Simulation summary

| crystal | symmetry | functional | result |
|---|---|---|---|
| Mn2Co2IrPtAl2 | P-4m2 | DFT (r2SCAN) | NN Co–Al separation 2.55 Å; NN Mn–Co separation 2.55 Å; NN Mn–Ir separation 2.55 Å; NN Pt–Al separation 2.57 Å |
| triclinic C9H12LiNO3 | P-1 | r2SCAN+rVV10 | NN C–H separation 1.07 Å; NN C–O separation 1.24 Å; NN C–N separation 1.38 Å; NN Li–O separation 1.88 Å |
| orthorhombic Ca2MnGa3 | Cmcm | DFT (r2SCAN) | shortest Ga–Ga bond length 2.66 Å; NN Mn–Ga separation 2.68 Å; NN Ca–Ga separation 3.12 Å |
| tetragonal ZrTaIr6 | P4/mmm | DFT (r2SCAN) | shortest Ir–Ir bond length 2.72 Å; NN Ta–Ir separation 2.75 Å; NN Zr–Ir separation 2.78 Å |